Compound, System, Functional, Remark, Bader charge of Cu (ground state) [e], "Bader charge of Cu (with the core hole, counting its charge) [e]", Range of the initial-state Cu 2p3/2 shifts over the like atoms (highest less lowest) [eV]
pristine Cu(111), "surface Cu atom (bonded to 9 Cu, and to 2 Si of the adsorbate; 0.1 Å above the adsorbate-free surface's top heavy atom; one of 2 alike) beside intact adsorbed Si3H8, θ = 1.14 nm⁻²", r2SCAN on r2SCAN+rVV10 geometries, "partly dissociated, with a bond stretched by over 18%", -0.14, 0.42, 0.13